{"formula": "indium gallium zinc oxide", "sg": "R3m", "case": "As replacing O, ordered model, (1 Ga + 3 Zn)-coordinated O site, neutral, 1 unpaired electron, 1e20 defects/cm³, 300 K, relaxation-time approximation", "xc": "PBEsol (partly with r²SCAN force constants) + T-matrix and Boltzmann transport", "remark": "the same calculation in r2SCAN missed its lab check; leaves out scattering by the defect's spin or reorientation; the real, disordered material conducts heat much less well", "phonon frequency (below which 50% of the heat is carried) [THz]": 1.2, "phonon mean free path (below which 50% of the heat is carried) [nm]": 190}
{"formula": "diamond (carbon)", "case": "Re at a substitutional site, charge +1, 2 unpaired electrons, no free-carrier scattering, 1e20 defects/cm³, 300 K, relaxation-time approximation", "xc": "PBEsol (partly with r²SCAN force constants) + T-matrix and Boltzmann transport", "remark": "the same calculation in r2SCAN missed its lab check on dopants that give free carriers; leaves out scattering by the defect's spin or reorientation; from a small supercell, whose images affect the defect strongly", "phonon frequency (below which 50% of the heat is carried) [THz]": 13, "phonon mean free path (below which 50% of the heat is carried) [nm]": 110}